Simulation summary

tetragonal RhPb2 (I4/mcm), (101) slab, 4.4 Å film by optB88-vdW → vacuum work function 4.18 eV
rhombohedral NaTiAsCl (R3m) by DFT-LDA → minimum optical phonon frequency ω_min at the Γ point (imaginary modes negative) 132.7 1/cm
G-phase MnAl12, (001) slab, 3.7 Å film by WC (remark: doubtful: it includes the strain energy of another functional's geometry) → surface formation energy 1.28 J/m^2
hexagonal Hf3As2S3 (P-62m), Ge incorporated on the As sublattice (GeAs), 1 in 6 by DFT (PBE) → ΔE_sub 1.07 eV
cubic Li3OCl (Pm-3m), neutral vacant Cl site (VCl), 40-atom cell by DFT (PBEsol) → calculated max. energy gap near EF 2.363 eV, calculated occupied-unoccupied gap 0.336 eV
vacancy-ordered double perovskite Rb2TiCl6 (Fm-3m), (111) slab, 17.7 Å film by HSEsol → calculated minimum vertical band gap 3.523 eV
Zr4CoAu (I422) by MACE-MPA-0 (machine-learned potential) → elastic stiffness c44 27.71 GPa
trigonal Ga3PAsSb (P3m1), (11-20) slab, 4.1 Å film by DFT (PBE) → CBM depth below vacuum 3.75 eV
GaAlNP (P3m1) by RPBE → calculated occupied-unoccupied gap 0.000 eV
triclinic KLi4NbO5 (P-1), W incorporated on the Nb sublattice (WNb), 1 in 4 by DFT (PBEsol) (remark: doubtful) → largest on-site spin moment 0.349 μB
monoclinic MgHgI4 (P21/m), neutral vacant Mg site (VMg), 24-atom cell, from the pure elements by PBE+D3 (remark: doubtful: it includes the strain energy of another functional's geometry) → formation enthalpy 4.30 eV
ZrPtSi (Pnma), (010) surface, 3.9 Å film by AM05 (remark: doubtful: it includes the strain energy of another functional's geometry) → surface formation energy 2.47 J/m^2
Hf2ZrS6, neutral vacant Hf site (VHf) in a sheet, 36-atom cell by DFT (PBE) (remark: doubtful: the moment doesn't fit the electron count, so bands are partly filled on this k-mesh) → net magnetic moment of the simulation cell (spin only) 3 μB, largest on-site spin moment 0.483 μB
Sn2GeTe3Se3, sheet by r2SCAN meta-GGA (remark: doubtful: it includes the strain energy of another functional's geometry) → enthalpy of mixing from the two-dimensional end members Sn2GeSe6 and Sn2GeTe6 of the same structure type 33.79 meV atom⁻¹
K5Ca2P3 (I4/mmm) by DFT (PBE) → compression modulus 22 GPa
tetragonal AlTaO4 (I41md), (110) slab, 6.9 Å film by HSE06@PBE → CBM depth below vacuum 3.87 eV
monoclinic SnPtSe4 (C2/m), ultrathin sheet, 2 layers by r2SCAN+D3(BJ)-ATM → CBM depth below vacuum 4.87 eV
alpha-quartz SiO2 (P3221), (0001) slab, 5.4 Å film by r2SCAN meta-GGA → valence band maximum below the vacuum level 8.59 eV; vs experimental value: SiO2 (amorphous): ionisation energy = 9.4 eV
trigonal HfSSe (P3m1), ultrathin sheet, 4 layers by PBE+D3(BJ) → average nearest-neighbour interatomic distance 2.585 Å, thickness t measured between outermost atomic centres 20.86 Å, average spacing between neighboring layers 5.937 Å
Sn2GeSi5 (R3m), Ga substituting for Si (next to 4 Sn), 20% Ga by r2SCAN+SOC → electronic density of states near the Fermi level (within about 0.4 eV) 0.159 states/eV per atom
Cd2GeSiO6 (R3) by MACE-MPA-0 (machine-learned potential) → atomic volume 11.3 Å3/atom
IrNiCuAl3 (P4mm), neutral Al-on-Ni antisite, 24-atom cell by DFT (PBE) → average outward displacement of the defect's nearest neighbors 0.097 Å, maximum change in position of a host atom 0.157 Å
L12 AuAg3 (Pm-3m), Pt substituting for Au, 1 in 8 by DFT-LDA → electronic density of states near the Fermi level (within about 0.4 eV) 0.257 states/eV per atom
orthorhombic LiB2C4 (Cmmm), neutral vacant B site (VB), 28-atom cell by DFT (PBE) → electronic density of states near the Fermi level (within about 0.4 eV) 0.117 states/eV per atom
Co2Si (Pnma), (100) surface, 7.2 Å film by DFT (PBEsol) → vacuum work function 4.55 eV
orthorhombic CoFe (Cmmm), (100) slab, 7.1 Å film by SevenNet-0 (machine-learned potential) → surface formation energy 2.64 J/m^2
orthorhombic BaZn2As2 (Pnma), (010) slab, 4.2 Å film by DFT-LDA → valence band maximum below the vacuum level 3.99 eV
orthorhombic In3P2Sb (Imm2), (100) slab, 8.6 Å film by CHGNet 0.3.0 (machine-learned potential) → surface formation energy 0.16 J/m^2
orthorhombic HfPtSi (Pnma), neutral native Hf interstitial (Hf_i), 24-atom cell by DFT (PBE) → maximum change in position of a host atom 2.018 Å
trigonal InGa3As2Sb2 (P3m1), (11-20) slab, 4.3 Å film by DFT (PBEsol) (remark: doubtful: it includes the strain energy of another functional's geometry) → surface formation energy 0.42 J/m^2
trigonal Mg2CdZnO4 (P3m1), (11-20) slab, 4.9 Å film by DFT (PBE) → CBM depth below vacuum 3.71 eV
wurtzite ZnSe (P63mc), (11-20) slab, 6.1 Å film by r2SCAN+D4 (remark: doubtful: it includes the strain energy of another functional's geometry) → surface formation energy 0.50 J/m^2; vs experimental value: ZnSe (F-43m): surface energy = 0.6 J/m² ((110) face, fracture energy, fracture experiments)